We ran BEEF-vdW on a Mn-on-Ag substitution in AgCl6Na2Sb (R3) (on 1 of 4 sublattice sites) and found that its net spin magnetic moment per cell is 4 Bohr magnetons and its highest spin moment of any atom is 4.236 Bohr magnetons.
We ran TM on a neutral Rh-on-La antisite defect in CuLaRhZn (R3m) (supercell of 32 atoms) and found that its DOS within ~0.4 eV of E_F is 0.530 states/eV per atom.